triclinic Ag2CdCl6Cu (P1, no. 1)
functional: r2SCAN meta-GGA
electron mass (at 14° from a): 4.3 m_e
electron mass (at 17° from [1−11]): 37 m_e